Calculated properties

The ligand transfer F* + Hacac → acac* + HF, which hands acac to a top Zn atom (originally bonded to 5 F) on ZnF2(110) slab (1.65 nm² cell) was studied in rev-vdW-DF2//r²SCAN+rVV10 (remark: not checked against measurements; the product has a lower form), where its energy change of reaction, separated reactants to products after desorption equals 0.18 eV and its desorption energy (E_des) of the gas-phase product equals 0.74 eV.
the reaction Hf(NH3)Cp2* → Hf(NH2)Cp2* + H* on Hf/N-terminated HfN(100) was studied in RPBE//rev-vdW-DF2 (remark: this method puts whole depositions too far uphill), where its energy of reaction with all species adsorbed separately equals -1.45 eV.
the dissociation of adsorbed Si2H6 into adsorbed SiH3SiH2 and adsorbed H on the Si-terminated (011) surface of PtSi (b < a < c setting) precovered with 6.3 Cl per nm² (1.58 nm² cell) was studied in RPBE//rev-vdW-DF2 (remark: not checked against measurements; the surface itself rearranges), where its energy of reaction with all species adsorbed separately equals 0.99 eV.
N2H4* → 2 NH2* on O-precovered Ru(0001) (5.9 O/nm²) (1.02 nm² cell) was studied in optB88-vdW//rev-vdW-DF2 (remark: not checked against measurements), where its energy of reaction with all species adsorbed separately equals -1.03 eV.
Within optB88-vdW//rev-vdW-DF2, the reaction Al(dmap)(CH3)2* → Al(CH3)2* + dmap* on Al/Cu-terminated θ-CuAl2(101) (dmap: 1-dimethylamino-2-propoxide) (remark: this method puts whole depositions too far uphill) is found to have an energy of reaction with all species adsorbed separately of 0.22 eV.
the reaction Me-amd* + HI* → HMe-amd* + I* on Co(0001) (HMe-amd: N,N'-dimethylacetamidine, Me-amd: N,N'-dimethylacetamidinate) was studied in optB88-vdW//rev-vdW-DF2 (remark: not checked against measurements), where its energy of reaction with all species adsorbed separately equals -1.62 eV.
the surface reaction SiClI_ads → SiI_ads + Cl_ads on Ti5Si3(0001), Si/Ti termination was studied in optB88-vdW//rev-vdW-DF2 (remark: not checked against measurements; the program warned about an electronic state), where its energy of reaction with all species adsorbed separately equals -0.92 eV.
CH3OH* → CH2OH* + H* on Mo(321) precovered with 3.0 (CH3)3CN/nm² (1.67 nm² cell) was studied in rev-vdW-DF2 (remark: not checked against measurements; the layer has a lower arrangement that the search missed; the search may have missed a lower arrangement of the layer), where its energy of reaction with all species adsorbed separately equals -0.79 eV.
Within rev-vdW-DF2, the reaction SiBr3N(CH3)2* → N(CH3)2* + SiBr3* on Si-terminated ZrSi2(021) (axes c < a < b) (remark: not checked against measurements) is found to have an energy of reaction with all species adsorbed separately of -1.39 eV.
The etch step *TiI3 + *I → TiI4(g) (the Ti is an adatom, and takes I from the terrace) on (0001) surface of titanium carrying 0.8 I per nm² on the terrace (1.19 nm² cell) was studied in rev-vdW-DF2//r²SCAN+rVV10 (remark: not checked against measurements; its electronic state is in doubt; r2SCAN+rVV10's magnetism here may be an artefact), where its energy change of reaction through to fully separated products equals 6.63 eV, its E_rxn to the adsorbed product state equals 0.43 eV and its desorption energy (E_des) of the gas-phase product equals 6.21 eV.
The reaction O-SiH2(NHtBu)* + HCOOH → O-SiH2(O2CH)* + tBuNH2 (co-reactant's ligand exchange; following O-H* + SiH2(NHtBu)2 → O-SiH2(NHtBu)* + tBuNH2; the grafted Si is bonded to one O of the surface) on α-cristobalite SiO2(101) with 4.9 single silanols per nm² (1.63 nm² cell) was studied in HSE06-D3(BJ)//r²SCAN+rVV10 with a CCSD(T) cluster correction (remark: not checked against measurements; the by-product is still bonded), where its energy of the adsorbed products relative to the separated reactants, prior to desorption equals -0.35 eV and its desorption energy E_des of the gaseous product equals 0.31 eV.
Within RPBE//rev-vdW-DF2, the reaction Ru(chd)* → Ru* + chd* on Al/Ru-terminated RuAl(110) (chd: 1,3-cyclohexadiene) (remark: this method puts whole depositions too far uphill) is found to have an energy of reaction with all species adsorbed separately of 0.66 eV.
Within r²SCAN+rVV10, the reaction P-O + HBr → P-Br + H-O of one molecule with one P-O bond in borophosphosilicate glass with three B and two P to 14 Si (modelled as Si28B6P4O75) (mean over 3 typical bonds) (remark: this method missed its lab check on reaction energies; the glass is a bond-switching model; at some sites it includes a lasting rearrangement of the glass) is found to have a product-state energy with the free molecule plus empty glass as the zero of energy (negative = more stable) of 0.75 eV.
Within RPBE//rev-vdW-DF2, the dissociation of adsorbed CH2C(O)CHC(CH)O into adsorbed CHC(O)CHC(CH)O and H on Ir(100) (remark: not checked against measurements) is found to have an energy of reaction with all species adsorbed separately of -0.14 eV.
Within r²SCAN+rVV10, the reaction Si-Si + H2S → Si-SH + H-Si of one molecule with one Si-Si bond in a-SiC:H with 42 at.% H (modeled as Si40C44H60) (at one 2.21 Å bond picked for a low transition state, with the attacked Si bonded to 1 H, 2 C and 1 Si, and the leaving Si to 3 C and 1 Si at angles of 88°, 100° and 115° to the bond) (remark: this method missed its lab check on reaction energies; the glass is a bond-switching model; other bonds change too; the attacked bond doesn't fully break) is found to have a product-state energy with the free molecule plus empty glass as the zero of energy (negative = more stable) of 0.96 eV.
The reaction O-H* + MoOCl4 → O-MoOCl3* + HCl (first ligand exchange) on hydroxylated monoclinic HfO2(-111), with 2.3 terminal OH and 2.3 bridging OH per nm² (1.31 nm² cell) was studied in rev-vdW-DF2//r²SCAN+rVV10 (remark: not checked against measurements; a surface atom is also pulled from its site), where its ΔE_rxn from the separated reactants to the separated products, at the most favourable site found equals -1.37 eV.
The reaction Si-Si + HCl → Si-Cl + H-Si of one molecule with one Si-Si bond in amorphous SiOₓ with x = 1.75 (modelled as Si40O70) (at one 2.38 Å bond picked as typical, with the attacked Si bonded to 3 O and 1 Si, and the leaving Si to 3 O and 1 Si at angles of 107°, 108° and 118° to the bond) was studied in r²SCAN on r²SCAN+rVV10 geometries (remark: the same calculation in r2SCAN+rVV10 missed its lab check on reaction energies; the glass is a bond-switching model), where its product-state energy with the free molecule plus empty glass as the zero of energy (negative = more stable) equals 0.41 eV.
Within r²SCAN+rVV10, the reaction Na-O + HF → Na-F + H-O of one molecule with one Na-O bond in vitreous Na2Si2O5 (at one 2.39 Å bond picked as typical, with the attacked Na bonded to 4 O, and the leaving O to 1 Si and 5 Na at angles of 80°, 81°, 105°, 117° and 155° to the bond) (remark: this method missed its lab check on reaction energies; a learned potential made the glass; other bonds change too; the search is unsure in glasses with a metal; the molecule falls apart with no barrier) is found to have a product-state energy with the free molecule plus empty glass as the zero of energy (negative = more stable) of -1.03 eV.
the detachment of a ligand from Rh(acac)3* to form Rh(acac)2* and acac* on the (100) facet of rhodium (acac: acetylacetonate) was studied in r²SCAN+rVV10//rev-vdW-DF2 (remark: this method puts whole depositions too far uphill), where its energy of reaction with all species adsorbed separately equals -2.08 eV.
Within r²SCAN+rVV10//rev-vdW-DF2, the reaction Ni(Me-amd)* → Ni* + Me-amd* on Al-terminated Ni2Al3(10-11) (Me-amd: N,N'-dimethylacetamidinate) (remark: this method puts whole depositions too far uphill) is found to have an energy of reaction with all species adsorbed separately of -0.15 eV.
Within r²SCAN+rVV10//rev-vdW-DF2, the reaction SiH2I2* → SiH2I* + I* on Si-terminated IrSi(011) (axes b < a < c) precovered with 2.5 CH2CHCH2 per nm² (1.57 nm² cell) (remark: not checked against measurements; it may split as it lands) is found to have an energy of reaction with all species adsorbed separately of -2.39 eV.
Within rev-vdW-DF2 on r²SCAN+rVV10 geometries, the reaction Zn-O + HBr → Zn-Br + H-O of one molecule with one Zn-O bond in vitreous InGaZnO4 (at one 2.01 Å bond picked as typical, with the attacked Zn bonded to 4 O, and the leaving O to 2 Zn and 2 In at angles of 107°, 118° and 127° to the bond) (remark: the same calculation in r2SCAN+rVV10 missed its lab check on reaction energies; a learned potential made the glass; other bonds change too; the search is unsure in glasses with a metal; the molecule falls apart with no barrier) is found to have a product-state energy with the free molecule plus empty glass as the zero of energy (negative = more stable) of 1.42 eV.
the H-loss step CH3CH2CH2CH2* → CH3CH2CH2CH* + H* on the ScSi(010) slab (Sc/Si-terminated, bulk cell edges c < a < b) was studied in RPBE//rev-vdW-DF2 (remark: not checked against measurements), where its energy of reaction with all species adsorbed separately equals 1.03 eV.
CH3CH(CH2)CH3(ads) → CH3C(CH2)CH3(ads) + H(ads) on Al-terminated NiAl(100) was studied in r²SCAN+rVV10//rev-vdW-DF2 (remark: not checked against measurements), where its energy of reaction with all species adsorbed separately equals -0.28 eV.
the surface step Ni(CH2CHCH2)* + H* → Ni* + CH3CHCH2* on the Ni(111) surface was studied in RPBE//rev-vdW-DF2 (remark: this method puts whole depositions too far uphill), where its energy of reaction with all species adsorbed separately equals 0.65 eV.
Within RPBE//rev-vdW-DF2, the surface reaction H2* + Cl* ⟶ HCl* + H* over mixed Al–Rh-terminated RhAl(110) with 6.9 nm⁻² of preadsorbed Cl (1.01 nm² cell) (remark: not checked against measurements; an adsorbed state may be short-lived) is found to have an energy of reaction with all species adsorbed separately of 0.48 eV.
CHNH2(ads) → CHNH(ads) + H(ads) on Si-terminated Mo5Si3(110) was studied in optB88-vdW//rev-vdW-DF2 (remark: not checked against measurements), where its energy of reaction with all species adsorbed separately equals -0.44 eV.
Within rev-vdW-DF2, the reaction Mo(NH3)Cp2* → MoCp2* + NH3* on Mo/N-terminated β-Mo2N(001) (remark: this method puts whole depositions too far uphill; an adsorbate's ring lies on the surface, and has nearly left its metal; the program warned about an electronic state) is found to have an energy of reaction with all species adsorbed separately of -0.74 eV.
Within r²SCAN+rVV10//rev-vdW-DF2, the surface reaction CH3CH(CH2)NCHCNC(CH3)CH3_ads → CH3CH(CH)NCHCNC(CH3)CH3_ads + H_ads on CoSi2(110), Co/Si termination (remark: not checked against measurements) is found to have an energy of reaction with all species adsorbed separately of -0.01 eV.
the surface reaction Al(CH3)3Cl(ads) + TiCl3(ads) → Al(CH3)2Cl(ads) + Ti(CH3)Cl3(ads) on Al-terminated Al3Ti(110) was studied in r²SCAN+rVV10//rev-vdW-DF2 (remark: this method puts whole depositions too far uphill; may include the slab's own magnetism; an adsorbate has partly split), where its energy of reaction with all species adsorbed separately equals -0.59 eV.
the reaction Al(CH3)2* + ZrCl4* → Al(CH3)2Cl* + ZrCl3* on Al-terminated D023-ZrAl3(110) was studied in RPBE//rev-vdW-DF2 (remark: this method puts whole depositions too far uphill), where its energy of reaction with all species adsorbed separately equals 0.41 eV.
Within RPBE//r²SCAN+rVV10, the etch step (*Ge)GeBr3 + F(g) → *Ge• + GeBr3F(g) (F• breaking the last Ge-Ge back bond; once the site has reacted with 2 Br2) on Ge(100)-(2×1), with one Br on each dimer atom (1.28 nm² cell) (remark: not checked against measurements; includes the strain of a crowded layer; other bonds change too) is found to have an energy change of reaction, separated reactants to products after desorption of -7.20 eV, a ΔE_rxn (separated reactants → adsorbed products, before desorption) of -6.93 eV and a desorption energy (E_des) of the gas-phase product of -0.27 eV.